Calculated properties

- gaseous Hnacnac⁺, doublet, cation of: N,N'-dimethyl-2,4-pentanediimine (enamine): ωB97X-D3(BJ) Hirshfeld spin population of the CH fragment 0.47, Hirshfeld spin population on the N atom not bonded to H 0.30